interface between SiO2 and Si(001), Si dangling bond (backed by three Si, a centre of the Pb family) near the interface, 0.9 Å into the Si from interface 1, total charge -1, reaction: Si-H + H in a bond of the channel → bare Si + H2; HISS + transition-state theory with a kT/h prefactor (remark: one path at one site in one model; the bonds that change differ from those named; the same calculation in HSE06 missed its lab check); log10 of the ZPE-corrected reverse rate constant in s⁻¹ at 125 °C 5.4; log10 of the ZPE-corrected reverse rate constant in s⁻¹ at 400 °C 8.7